DFT results

CrRu2 in P63/mmc, (10-10) surface, 7.1 Å film by PBEsol → net moment 0.20 μB/atom
V2RhPd2 in I4/mmm, (101) surface, 8.0 Å film by vdW-DF-cx → net moment 0.13 μB/atom
Mn3Sn in P63/mmc by OFR2 → net moment 1.31 μB/atom
Mn2Ag2AsS6 in C2/m, (110) surface, 15.2 Å film by LDA (remark: not the ground state) → net moment 0.51 μB/atom
CoRu2Mo in P-6m2, no. 187, (11-20) face, 6.7 Å film by PBEsol → net moment 0.48 μB/atom
Cu3Ni2Pt in Cm, no. 8, (0 1 0) face, 6.5 Å film by PBEsol → net moment 0.15 μB/atom
AlCuCo in P21/m, no. 11, (1 0 0) face, 7.7 Å film by HSE06 → net moment 0.60 μB/atom
Fe4CoNiSn6 in Immm by r²SCAN → net moment 0.96 μB/atom
Ni3Mn in P63/mmc, no. 194 by rev-vdW-DF2 → net moment 1.22 μB/atom; vs measured: Ni3Mn (phase not stated): saturation moment per atom = 1.02 μB
InGd in R-3m, no. 166 by r²SCAN → net moment 3.71 μB/atom
Cr2Rh3Pt4 in C2/m by TM (remark: not the ground state) → net moment 0.40 μB/atom
CoCu2Br4 in I-42m, no. 121, (1 0 1) face, 4.9 Å film by r²SCAN → net moment 0.43 μB/atom